First-principles data

HBr adsorption on fluorinated monoclinic ZrO2(001), bridging F coverage 7.5 nm⁻² (adsorbed without dissociation, 0.93/nm²) was studied in r2SCAN+rVV10 (remark: at best metastable, as a reacted form is lower in r2SCAN+rVV10), where its min. d(Br–Zr), adsorbate Br to surface Zr equals 3.09 Å and its largest change in Br–H bond distance upon adsorption equals 0.011 Å.